Formula, System, Functional, Remark, Electron work function [eV]
V8Sn, "(101) film, about 12 Å thick ({310} on the underlying cubic axes), with Pb for the outermost Sn", hybrid DFT (HSE06), doubtful: this k-mesh is coarse for a metal, 3.59